First-principles data

According to r2SCAN, RbOH [P21/m] (+0.75% isotropic strain within the (010) plane) has a hole effective mass m_h* harmonically averaged over directions of 2.027 m0. At the PBE level, orthorhombic tridymite (SiO2) [C2221] (+2% biaxial strain in the (001) plane, other dimensions held) (remark: doubtful) shows a hole effective mass m_h* harmonically averaged over directions of 2.670 m0. At the PBE level, ordered Hf0.25Zr0.75O2 [C2/c] (remark: doubtful) shows a hole effective mass m_h* harmonically averaged over directions of 1.737 m0. At the r2SCAN level, Hg2Mg5SeTe6 [Imm2] shows a hole effective mass m_h* harmonically averaged over directions of 0.493 m0.